DFT results

## NiAu2GeO4 in P2/m, monoclinic
r2SCAN+U results
ΔH_f: -1.08 eV/atom

## Sc2GeO5 in C2/c
HSE06 results
ΔH_f: -2.97 eV/atom

## Ag2ZnSiSeS3 in Cm
r2SCAN+rVV10 results
ΔH_f: -0.53 eV/atom

## Sc35GaSb18P18 in P3m1, trigonal, non-spin-polarized
r2SCAN results
ΔH_f: -1.33 eV/atom

## Ca5In3 in I4/mcm, tetragonal
r2SCAN results
ΔH_f: -0.47 eV/atom

## Cu2TiSe3 in C2/m, monoclinic
r2SCANh results
ΔH_f: -0.81 eV/atom

## RbPr2Te3 in P-3m1, trigonal
r2SCAN+rVV10 results
ΔH_f: -1.68 eV/atom

## SbAsS3 in Pnma, orthorhombic
r2SCAN+rVV10 results
ΔH_f: -0.20 eV/atom

## Sc3Rh2In3 in Cmcm, orthorhombic
r2SCAN results
ΔH_f: -0.64 eV/atom

## Ba4TiRu3O12 in R-3m, rhombohedral
r2SCAN results
ΔH_f: -2.40 eV/atom

## CaZrPd2 in P4/mmm, tetragonal
r2SCAN results
ΔH_f: -0.69 eV/atom

## SbSe2 in C2/m
r2SCAN+rVV10 results
ΔH_f: -0.24 eV/atom